Computed values

When Mo(NH₃)Br₃* → MoBr₃* + NH₃* on the Mo/N-terminated β-Mo₂N(001) surface is calculated with rev-vdW-DF2 (remark: the barrier may be far too high, as the path may not begin at the reactant's lowest pose; a reactant or product has no intact minimum; further bonds break past the saddle), the Mo-N distance in the transition state (breaking bond) is 2.54 Å, the magnitude of the transition state's imaginary frequency (rigid slab) is 161 cm-1, the net Bader charge on the adsorbate in the transition state is -0.76 e and the zero-point correction to the forward barrier is -0.04 eV. We ran r²SCAN ΔSCF on HSE06 geometries on a Si atom (bonded to 2 Si at 2.33 to 2.34 Å, 1 Al at 2.37 Å and 1 Ge at 2.44 Å; bonded to the added Al; 1.7 Å into the Si0.75Ge0.25 from the Si0.75Ge0.25/SiO2 interface at the channel's upper face) at a Si dangling bond (backed by one Ge, one O and one Si) with Al in place of the Si (charge 0; 0.7 Å into the Si0.75Ge0.25 from the Si0.75Ge0.25/SiO2 interface at the channel's upper face) in a stack of HfO₂/SiO₂ on Si₀.₇₅Ge₀.₂₅(001) pseudomorphically strained to Si (remark: atoms' shifts narrowly missed their lab check; one small model of the interface; the alloy is an ordered stand-in; the frozen core made Si's shifts 12% too large in test molecules) and found that its core-level Si 2p binding-energy shift (relative to the same atom without the defect) is -0.28 eV. When the H interstitial adjacent to Si-site vanadium in 4H-carborundum (4H polytype, charge -2, spin 1, on the quasi-cubic site of Si, about Cs symmetry, nucleus: Si with 4 C at 1.82 to 1.91 Å, 3.08 Å from the atom with the most spin, mean of 2 alike) is calculated with DD-PBE0 on HSE06 geometries (remark: the isotropic part lacks core polarization), the isotropic ²⁹Si hyperfine coupling a is -15.9 MHz and the axial ²⁹Si hyperfine coupling b (A∥ = a + 2b) is -0.80 MHz. When the reaction Ge-Se + NH3 → Ge-NH2 + H-Se of one molecule with one Ge-Se bond in amorphous GeSe (at one 2.5 Å bond picked for a low transition state, with the attacked Ge bonded to 2 Se, and the leaving Se to 2 Ge at an angle of 93° to the bond) is calculated with transition-state theory on r²SCAN+rVV10 (remark: not checked against measurements; a learned potential made the glass; the attacked bond doesn't fully break; no tunnelling or back reaction), the log10 of the prefactor in s⁻¹ (including the zero-point term, 25 °C) is 15.8, the log10 of the rate constant in s⁻¹ (once the molecule is beside the bond, 400 °C) is 0.8, the log10 of the rate per bond in s⁻¹ (in equilibrium with the gas at 1 bar, 400 °C) is -3.6, the log10 of the prefactor in s⁻¹ (including the zero-point term, 400 °C) is 14.3, the log10 of the rate constant in s⁻¹ (once the molecule is beside the bond, 900 °C) is 6.1 and the log10 of the rate per bond in s⁻¹ (in equilibrium with the gas at 1 bar, 900 °C) is 0.5. We ran rev-vdW-DF2 on Al(N(CH3)2)3 adsorbed on Al-terminated θ-CuAl2(001) precovered with 15.9 Al per nm² (slab area 1.83 × 10⁻¹⁴ cm² per cell) (remark: an adsorbed state may be short-lived) and found that its work function change on adsorption is -0.60 eV and its highest harmonic wavenumber of the adsorbate is 3010 cm-1. We ran HSE06-D3(BJ) on r²SCAN+rVV10 geometries on PtSSe(Se-Pt-S)/ZrS₂ on sliding AbC AcB → AbC BaC, PtSSe on top and its atoms listed from the bottom (stacking written from the bottom layer up, anion sites capitalized, lattice mismatch fully accommodated by strain) (remark: not checked against measurements) and found that its change in the electrostatic potential step (vacuum above minus below) is -96.7 mV and its switchable 2D polarization (half the magnitude of the change in the vertical dipole per area) is 0.428 pC/m. When cubic In₂O₃ (space group Ia-3) in which Tl replaces 1.56% of the In atoms (4.8×10²⁰ cm⁻³) (periodic array of neutral dopants, site beside 6 O, at the undoped r2SCAN lattice, a competing form, moved to the site beside 6 O, site symmetry -3) is calculated with DFT-r2SCAN (remark: not checked against measurements), the energy relative to the preferred form with site symmetry 2 is 0.06 eV, the mean nearest-neighbor distance of Tl is 2.261 Å and the displacement of Tl from the lattice site is 0.00 Å. We ran a mean-field microkinetic model on rev-vdW-DF2 (worse than guessing on published processes) on thermal ALD of MoSi2 on Mo/Si-terminated tetragonal MoSi2(110) from MoBr4, then SiCl4, then H2 (doses: 10 Pa for 2 s then 100 Pa for 10 s then 100 Pa for 10 s, with 5 s purges) (remark: this model missed its lab check; growth from the precursor alone may be false; self-limited growth, off the film's composition; not yet steady) and found that its net Mo growth per cycle (200 °C) is 0.29 atoms/nm² and its net Si growth per cycle (200 °C) is 0.097 atoms/nm². We ran DFT-HSE06 on the V_{Al}-C_{N} complex in 2H-aluminium nitride (N↑ − N↓ equivalent to 1 μB at q = -1 and 0 μB at q = -2) (remark: one charge is never the lowest (negative U); such barriers missed their lab check, and real ones can be far lower) and found that its Marcus capture barrier (electron capture at charge -1) is 2.50 eV and its Marcus capture barrier (hole capture at charge -2) is 1.15 eV. When magnesium and tin co-doped zinc blende AlN, 25 at.% Mg and 25 at.% Sn on the cation sublattice (zero stress, one Al₂₄Mg₁₂Sn₁₂N₄₈ special quasirandom structure (SQS)) is calculated with r²SCAN+rVV10 (remark: not checked against measurements), the lattice constant a is 4.582 Å. We ran DFT-r2SCAN on an O atom (bonded to 1 In and 3 Zn; 3.78 Å from the defect) at an O vacancy holding one H (charge -1; as H on metal; the missing O was bonded to 1 In, 1 Ga and 1 Zn; nearest metals Zn at 1.5 Å, In at 2.1 Å, Ga at 2.5 Å, Zn at 3.3 Å and Zn at 3.4 Å) in amorphous InGaZnO_x (In/Ga/Zn molar ratio 5/1/3) (remark: such values missed their lab check; a learned potential made the glass; it may ionize in a larger cell; metals trap two of the electrons, and in HSE06 such forms are almost never as stable as charge +1; the sign means little, as η is near 1) and found that its quadrupole coupling C_Q of ¹⁷O is -1.41 MHz and its field-gradient asymmetry η is 0.94. When an O atom (neighbours Zn at 1.87 Å (which has 4 O), Zn at 2.06 Å (4 O), In at 2.17 Å (6 O), Zn at 2.18 Å (4 O); 2.55 Å from the defect) at interstitial H (charge -1; as H on metal; nearest metals Zn at 1.6 Å, Zn at 1.7 Å, In at 2.8 Å, Zn at 2.8 Å and Zn at 3.3 Å) in non-crystalline In-Zn oxide of metal composition In:Zn = 1:2 is calculated with LAK ΔSCF on r²SCAN geometries (remark: not checked against measurements; a learned potential made the glass; usually not the lowest form at this charge; without the cell's charged background, about 0.2 eV higher per unit of positive charge), the core-level O 1s binding-energy shift (relative to its element's mean in the defect-free film) is -0.31 eV. When an O atom (neighbours Ga at 1.82 Å (which has 5 O), Ga at 1.90 Å (5 O), Ga at 1.95 Å (5 O)) in non-crystalline Ga₂O₃ (undefected host, quenched structure no. 3, broadening width 1 eV, energies corrected to reproduce the experimental peak in ZnO) is calculated with r²SCAN with half a core hole (remark: not checked against measurements; a learned potential made the glass), the peak cross-section of the O K-edge absorption (1st of 3 peaks) is 1.09 Mb, the peak cross-section of the O K-edge absorption (2nd of 3 peaks) is 0.97 Mb and the peak cross-section of the O K-edge absorption (3rd of 3 peaks) is 0.65 Mb. We ran DD-PBE0 on HSE06 geometries on In on Ga's site next to a vacancy of N in wurtzite GaN (space group P63mc) (charge 0, spin 1/2, about Cs symmetry) and found that its net spin on all the Ga atoms is 0.56 electrons, its net spin on all the In atoms is 0.08 electrons and its net spin on all the N atoms is 0.36 electrons. We ran RPBE//rev-vdW-DF2 on HCOO/Ru(0001) with 2.5 acac nm⁻² preadsorbed (1.59 nm² cell, acac: acetylacetonate) (remark: the same calculation in rev-vdW-DF2 missed its lab check on clean surfaces) and found that its formation energy (against H2O(g), CH4(g) and H2(g)) is 1.72 eV. We ran RPBE on C substituting for Si at the coincidence interface of tetragonal MoSi2(110) with Ti(0001) (one solute atom per 0.71 nm², matched at 4:9 surface cells, rotated by 0.1°, Ti strained by 2.8% and 2.5%) (remark: the same calculation in r2SCAN missed its lab check; an idealized interface, with no sites tried inside the Ti; a lower structure may exist; a lower, rearranged form isn't counted; the conductor would break within itself first) and found that its Rice-Wang change in the work of separation per solute atom (negative if embrittling) (solute on the MoSi2 fracture surface) is 0.56 eV. We ran optB88-vdW//rev-vdW-DF2 on MeCpH adsorbed on Al-terminated D023-ZrAl3(110) (MeCpH: 1-methylcyclopentadiene) (remark: the same calculation in rev-vdW-DF2 missed its lab check on binding energies) and found that its harmonic free energy of adsorption at 10 Pa (200 °C) is 0.16 eV, its harmonic free energy of adsorption at 10 Pa (300 °C) is 0.44 eV and its harmonic free energy of adsorption at 10 Pa (400 °C) is 0.72 eV. When planar-constrained hexagonal h-AlN with 8.33% of the cations replaced by Zn and 8.33% by Hf (on a wurtzite-phase (0001) template at 0% epitaxial strain, single quasirandom Al₄₀Zn₄Hf₄N₄₈ supercell) is calculated with DFT-PBEsol (remark: not checked against measurements), the energy relative to the wurtzite film is 322.6 meV per formula unit. We ran HSE06 on r²SCAN geometries on an O atom (bonded to 1 In and 2 Ga; 2.60 Å from the defect) at interstitial H (charge -1; as H on metal; nearest metals In at 1.9 Å, Ga at 1.9 Å, Zn at 2.6 Å, Ga at 2.8 Å and Zn at 3.1 Å) in amorphous InGaZnO_x (In/Ga/Zn molar ratio 1/4/1) (remark: such values missed their lab check; a learned potential made the glass; usually not the lowest form at this charge; includes a lasting rearrangement of the glass) and found that its quadrupole coupling C_Q of ¹⁷O is 4.99 MHz. When a bilayer of GaSe-type GaInS2 (S-Ga-In-S from the bottom) on GaSe in AbbA AbbA stacking (stacking written from the bottom layer up, anion sites capitalized, lattice mismatch fully accommodated by strain) is calculated with optB86b-vdW (remark: not checked against measurements), the electrostatic potential step (vacuum above minus below) is -310.6 mV. When the reaction AlH(dmap)* → AlH* + dmap* on Al-terminated Ni2Al3(10-11) (dmap: 1-dimethylamino-2-propoxide) is calculated with r²SCAN+rVV10//rev-vdW-DF2 (remark: the same calculation in rev-vdW-DF2 missed its lab check; DFT didn't follow the whole path), the activation barrier from the adsorbed reactant is 1.25 eV. When the reaction Al(NH2)3* → Al(NH2)3(g) at the added Al atom (originally bonded to 5 F) on α-AlF3(01-12) with one added AlF3 unit (1.92 nm² cell) is calculated with ωB97M-V//r²SCAN+rVV10 (remark: not checked against measurements), the desorption energy of the etch product is 4.94 eV. When the oxidative addition reaction RhCl₃ + SiHCl₃ → RhH(SiCl₃)Cl₃ in the gas phase is calculated with ωB97X-D3(BJ), the Si-H distance (reacting bond in the second reactant) is 1.47 Å, the Si-H Mayer bond order (reacting bond in the second reactant) is 0.94 and the Hirshfeld charge on the Si in the second reactant is 0.35 e. When a Ga atom (bonded to 4 O; 2.98 Å from the defect) (the lower in shift of 2 such) at interstitial H (charge -1; as H on metal; nearest metals Zn at 1.6 Å, Zn at 1.7 Å, Zn at 2.7 Å, Zn at 2.9 Å and Zn at 3.0 Å) in non-crystalline Ga-Zn oxide of metal composition Ga:Zn = 1:5 is calculated with DFT-r2SCAN (remark: not checked against measurements; a learned potential made the glass; usually not the lowest form at this charge; includes a lasting rearrangement of the glass; without the cell's charged background, about 0.2 eV higher per unit of positive charge; with the core hole its sign may differ), the initial-state Ga 1s binding-energy shift (relative to its element's mean in the defect-free film) is 0.07 eV and the initial-state Ga 1s binding-energy shift (relative to the same atom without the defect) is 0.01 eV. We ran DFT-HSE06 on the Hᵢ-Ca_{Al} complex in α-aluminum(III) oxide (charge +2, spin 1, about C1 symmetry, nucleus: O with 4 Al at 1.87 to 2.19 Å and 1 O at 2.15 Å, with the most spin) and found that its net p spin on the atom (in its PAW sphere) is 0.451 electrons. We ran r²SCAN on HSE06 geometries on the Cr_{Hf} defect in hafnium zirconate (space group Pc) (polar orthorhombic phase, Hf and Zr in alternate (001) planes, charge -1, spin 3/2, about C1 symmetry, nucleus: O with 1 Cr at 1.94 Å and 2 Zr at 2.02 to 2.17 Å, 1.94 Å from the atom with the most spin) and found that its quadrupole coupling eQVzz/h of ¹⁷O is -2.69 MHz and its net spin on the atom (in its Voronoi cell) is 0.022 electrons. When ZnSe (F-43m) with I replacing 1.56% of the Se atoms (3.4×10²⁰ cm⁻³) (neutral dopants in a periodic supercell, undoped r2SCAN lattice parameters, without SOC) is calculated with TASK on r²SCAN geometries (remark: the same calculation in HSE06 missed its lab check), the computed change in the band gap on doping (between the host-like band edges) is -0.014 eV. When α-Ga₂O₃ (R-3c) doped with Ge on 3.12% of the Ga sites (1.3×10²¹ cm⁻³) (periodically doped with neutral impurities, r2SCAN cell parameters from before doping) is calculated with DFT-r2SCAN (remark: not checked against measurements), the mean linear lattice strain if the cell were freed is 0.223 %, the lattice strain along c if the cell were freed is 0.198 %, the lattice strain perpendicular to c if the cell were freed is 0.235 %, the linear lattice strain per dopant density is 1.72 Å³ and the computed change in the band gap from the dopants' lattice strain alone is -0.075 eV. When an O atom (bonded to 3 Ga; 3.59 Å from the defect) at interstitial H (charge +1; as a hydroxyl; nearest metals Ga at 2.3 Å, Ga at 2.5 Å, Zn at 2.6 Å, Ga at 2.6 Å and Zn at 3.1 Å) in non-crystalline Ga-Zn oxide of metal composition Ga:Zn = 5:1 is calculated with LAK on r²SCAN geometries (remark: such values missed their lab check; a learned potential made the glass), the quadrupole coupling C_Q of ¹⁷O is -5.46 MHz. When gaseous SnH3(OMe) (name: trihydrido(methoxo)tin) is calculated with G0W0@ωB97X-D3(BJ)//ωB97X-D3(BJ) (remark: not checked against measurements), the binding energy of occupied level 2 (counted from the highest, with levels of like energy grouped) is 10.8 eV, the binding energy of occupied level 3 (counted from the highest, with levels of like energy grouped) is 12.3 eV, the binding energy of occupied level 4 (counted from the highest, with levels of like energy grouped) is 14.5 eV, the binding energy of occupied level 5 (counted from the highest, with levels of like energy grouped) is 15.3 eV, the binding energy of occupied level 6 (counted from the highest, with levels of like energy grouped) is 17.6 eV and the binding energy of occupied level 7 (counted from the highest, with levels of like energy grouped) is 21.9 eV. When the Mnᵢ-Au_{Si} complex in c-elemental silicon (charge -1, spin 5/2, about C3v symmetry, nucleus: Si with 4 Si at 2.36 to 2.44 Å and 1 Mn at 2.73 Å, 2.73 Å from the atom with the most spin, mean of 3 alike) is calculated with DFT-HSE06 (remark: sensitive to the k-mesh; the isotropic part lacks core polarization), the isotropic ²⁹Si hyperfine coupling a is -2.91 MHz and the axial ²⁹Si hyperfine coupling b (A∥ = a + 2b) is -1.03 MHz. When *MoO₂Cl₂ → *MoOCl₂ + *O on CH₃*-precovered Mo(321), 7.2 CH₃* nm⁻² (slab area 1.11 × 10⁻¹⁴ cm² per cell) is calculated with rev-vdW-DF2 (remark: this method missed its lab check on clean surfaces' barriers; the layer rearranges into a higher form than its reference, and a lower one may exist; the saddle has no imaginary mode on a rigid slab; the search may have missed a lower arrangement of the layer), the activation barrier from the adsorbed reactant is 0.42 eV.